DFT results

Ba3Mo2O9 in R-3c by GGA-PBEsol → formation energy -2.64 eV atom⁻¹
MgGa₆Al in P4/mmm by rSCAN → formation energy 0.04 eV atom⁻¹
ScSbO4 in P21/c by r²SCAN → formation energy -2.56 eV atom⁻¹
Ag₅Cu₃ in R3̄m by GGA-PBEsol → formation energy 0.10 eV atom⁻¹